Computed values

According to r2SCAN, La5Ge2C2 (Pbam) has a vibrational free energy F_vib at T = 50 K of 35 meV atom⁻¹, a vibrational free energy F_vib at T = 100 K of 30 meV atom⁻¹, a vibrational free energy F_vib at T = 200 K of 6 meV atom⁻¹, a vibrational free energy F_vib at T = 298 K of -27 meV atom⁻¹, a vibrational free energy F_vib at T = 600 K of -172 meV atom⁻¹ and a vibrational free energy F_vib at T = 1000 K of -423 meV atom⁻¹.
According to r²SCAN+U, NaTl2CrF6 (sodium thallium chromium fluoride) (Fm-3m) has a vibrational free energy F_vib at T = 50 K of 40 meV atom⁻¹, a vibrational free energy F_vib at T = 100 K of 35 meV atom⁻¹, a vibrational free energy F_vib at T = 200 K of 16 meV atom⁻¹, a vibrational free energy F_vib at T = 298 K of -14 meV atom⁻¹, a vibrational free energy F_vib at T = 600 K of -144 meV atom⁻¹ and a vibrational free energy F_vib at T = 1000 K of -375 meV atom⁻¹.
At the r²SCAN+rVV10 level, ordered Hg0.2Cd0.8Te (R3m) shows a vibrational free energy F_vib at T = 50 K of 15 meV atom⁻¹, a vibrational free energy F_vib at T = 100 K of 6 meV atom⁻¹, a vibrational free energy F_vib at T = 200 K of -28 meV atom⁻¹, a vibrational free energy F_vib at T = 298 K of -74 meV atom⁻¹, a vibrational free energy F_vib at T = 600 K of -259 meV atom⁻¹ and a vibrational free energy F_vib at T = 1000 K of -564 meV atom⁻¹.
At the r²SCAN+U level, NiCrF6 (nickel chromium fluoride) (R-3) shows a vibrational free energy F_vib at T = 50 K of 59 meV atom⁻¹, a vibrational free energy F_vib at T = 100 K of 57 meV atom⁻¹, a vibrational free energy F_vib at T = 200 K of 48 meV atom⁻¹, a vibrational free energy F_vib at T = 298 K of 30 meV atom⁻¹, a vibrational free energy F_vib at T = 600 K of -62 meV atom⁻¹ and a vibrational free energy F_vib at T = 1000 K of -241 meV atom⁻¹.
At the r2SCAN level, strontium indium oxide (Fd-3m) shows a vibrational free energy F_vib at T = 50 K of 55 meV atom⁻¹, a vibrational free energy F_vib at T = 100 K of 53 meV atom⁻¹, a vibrational free energy F_vib at T = 200 K of 41 meV atom⁻¹, a vibrational free energy F_vib at T = 298 K of 22 meV atom⁻¹, a vibrational free energy F_vib at T = 600 K of -77 meV atom⁻¹ and a vibrational free energy F_vib at T = 1000 K of -265 meV atom⁻¹.
According to r2SCAN, intermetallic Fe15Ir (Pm-3m) has a vibrational free energy F_vib at T = 50 K of 40 meV atom⁻¹, a vibrational free energy F_vib at T = 100 K of 38 meV atom⁻¹, a vibrational free energy F_vib at T = 200 K of 25 meV atom⁻¹, a vibrational free energy F_vib at T = 298 K of 2 meV atom⁻¹, a vibrational free energy F_vib at T = 600 K of -110 meV atom⁻¹ and a vibrational free energy F_vib at T = 1000 K of -318 meV atom⁻¹.
According to r²SCAN+U, MnTaWO6 (manganese tantalum tungsten oxide) (P4_2nm) has a vibrational free energy F_vib at T = 50 K of 66 meV atom⁻¹, a vibrational free energy F_vib at T = 100 K of 65 meV atom⁻¹, a vibrational free energy F_vib at T = 200 K of 56 meV atom⁻¹, a vibrational free energy F_vib at T = 298 K of 39 meV atom⁻¹, a vibrational free energy F_vib at T = 600 K of -48 meV atom⁻¹ and a vibrational free energy F_vib at T = 1000 K of -219 meV atom⁻¹.
At the r2SCAN level, intermetallic Zr2Ni2GaBi (I-42d) shows a vibrational free energy F_vib at T = 50 K of 31 meV atom⁻¹, a vibrational free energy F_vib at T = 100 K of 28 meV atom⁻¹, a vibrational free energy F_vib at T = 200 K of 11 meV atom⁻¹, a vibrational free energy F_vib at T = 298 K of -18 meV atom⁻¹, a vibrational free energy F_vib at T = 600 K of -148 meV atom⁻¹ and a vibrational free energy F_vib at T = 1000 K of -380 meV atom⁻¹.
At the r2SCAN level, NaBa3PaO6 (sodium barium protactinium oxide) (R-3c) shows a vibrational free energy F_vib at T = 50 K of 41 meV atom⁻¹, a vibrational free energy F_vib at T = 100 K of 38 meV atom⁻¹, a vibrational free energy F_vib at T = 200 K of 21 meV atom⁻¹, a vibrational free energy F_vib at T = 298 K of -6 meV atom⁻¹, a vibrational free energy F_vib at T = 600 K of -128 meV atom⁻¹ and a vibrational free energy F_vib at T = 1000 K of -348 meV atom⁻¹.
According to r2SCAN, rocksalt gadolinium monophosphide has a vibrational free energy F_vib at T = 50 K of 33 meV atom⁻¹, a vibrational free energy F_vib at T = 100 K of 29 meV atom⁻¹, a vibrational free energy F_vib at T = 200 K of 11 meV atom⁻¹, a vibrational free energy F_vib at T = 298 K of -17 meV atom⁻¹, a vibrational free energy F_vib at T = 600 K of -147 meV atom⁻¹ and a vibrational free energy F_vib at T = 1000 K of -379 meV atom⁻¹.
At the r2SCAN level, alpha-samarium metaborate shows a vibrational free energy F_vib at T = 50 K of 113 meV atom⁻¹, a vibrational free energy F_vib at T = 100 K of 112 meV atom⁻¹, a vibrational free energy F_vib at T = 200 K of 106 meV atom⁻¹, a vibrational free energy F_vib at T = 298 K of 94 meV atom⁻¹, a vibrational free energy F_vib at T = 600 K of 32 meV atom⁻¹ and a vibrational free energy F_vib at T = 1000 K of -98 meV atom⁻¹.
According to r2SCAN, monoclinic NaSbS2 (C2/c) has a vibrational free energy F_vib at T = 50 K of 30 meV atom⁻¹, a vibrational free energy F_vib at T = 100 K of 25 meV atom⁻¹, a vibrational free energy F_vib at T = 200 K of 4 meV atom⁻¹, a vibrational free energy F_vib at T = 298 K of -28 meV atom⁻¹, a vibrational free energy F_vib at T = 600 K of -168 meV atom⁻¹ and a vibrational free energy F_vib at T = 1000 K of -413 meV atom⁻¹.